The neutral V_Ir defect in tetragonal IrCuAl4 (I422, #97) (24-atom supercell, referenced to the pure elements) was studied in PBE+SOC, where its defect formation energy equals 2.58 eV.
A nanosheet of 1T-SnS2 (1-layer-thick film) was studied in optB88-vdW, where its energy of formation equals -0.39 eV/atom.
Within HSE06@PBE, the (100) surface of ZrO2 (P42/nmc) (5.3 Å film) is found to have a calculated band gap of 4.32 eV. Experiment gives bulk ZrO2 (tetragonal, P42/nmc) a band gap of 5.8 eV.
The (10-10) surface of wurtzite MgO (P63mc) (11.4 Å film) was studied in PBEsol, where its calculated band gap equals 2.88 eV. When bulk MgO (rock salt, Fm-3m) is measured, the band gap is 7.7 eV.
orthorhombic Bi2SeS2 (Pnma, #62) was studied in r²SCAN, where its mean electronic relative permittivity equals 11.76 and its long-wavelength refractive index (mean over directions) equals 3.429.
Within PBE, a thin (111)-oriented layer of Ni3Fe (thickness ~8 Å, Pt replacing the outermost Ni atoms) (remark: doubtful) is found to have a net moment of 1.08 μB/atom.
Within r²SCAN, tetragonal Y3InP3N (P4/mmm, #123) is found to have a density of 4.868 g/cm³, a mean distance to the nearest neighbour of 2.730 Å, a lattice constant a of 5.460 Å, a lattice constant c of 5.589 Å, a mean distance from N to its 6 nearest neighbours of 2.752 Å and a mean distance from P to its 6 nearest neighbours of 2.752 Å.
Within r²SCAN, a (010)-oriented cementite-type Pd3P surface (film 7.4 angstroms in thickness) (remark: doubtful: it includes the strain energy of another functional's geometry) is found to have a surface energy of 1.30 J/m2.
Within r²SCAN+D4, a nanosheet of In3Te2S (remark: doubtful) is found to have an electron affinity of 4.21 eV.
Within PBE, Ga2NP (R3m) is found to have a lattice constant a of 3.561 Å and a lattice constant c of 17.66 Å.
monoclinic Sn2GeZnO4 (Pm, #6) was studied in rVV10 (remark: doubtful: the cell and its end members may not have kept one structure), where its energy of mixing from Sn3ZnO4 and Ge3ZnO4 in the Pmm2 structure equals 4.485 meV/atom.
BiSbSeTe2 (R3m) was studied in PET-OMat-S+D3(BJ) (machine-learned potential), where its elastic constant C44 equals 31.30 GPa and its Poisson's ratio (Hill average) equals 0.285.
Within PBEsol, rhombohedral Fe3Ni2 (R-3m, #166) is found to have a density of states within about 0.2 eV of the Fermi level of 1.146 states/eV per atom, a spin polarisation near the Fermi level of -64.56 % and a largest spin moment on one atom of 2.626 μB. Measurements on Fe0.6Ni0.4 (alloy, Fm-3m) find an ordered moment of 2.44 μB (polycrystal, for Fe, 298 K, disordered, neutron scattering).
The neutral Ti_Nb defect in tetragonal TiNbO4 (P-42_1m, #113) (24-atom supercell, referenced to the pure elements) was studied in LDA (remark: doubtful), where its defect formation energy equals -1.50 eV.
Within PBEsol, a neutral Ge vacancy (site 1 of 2) in Ge5SiN8 (I-4) (28-atom cell) (remark: doubtful) is found to have a largest spin moment on one atom of 0.258 μB.
a (110)-oriented zinc-blende GaP surface (film 15.4 angstroms in thickness) was studied in LDA, where its calculated band gap equals 0.98 eV. Experiment gives bulk GaP (sphalerite, F-43m) a band gap of 2.24 eV (298 K).